Calculated properties

Mo at the symmetric Σ11 (113)[1$\bar{1}$0] tilt GB in face-centered cubic Rh, sitting substitutionally on Rh positions, solute excess counted as 1.19 solute atoms per nm²
functional: DFT (r2SCAN)
remark: the solute's site lies off the boundary plane
nearest-neighbour Mo–Rh spacing (minimum): 2.49 Å
Bader charge q$_{B}$ of the Mo impurity: 1.08 e
additional expansion perpendicular to the boundary plane vs. the clean boundary: 0.01 Å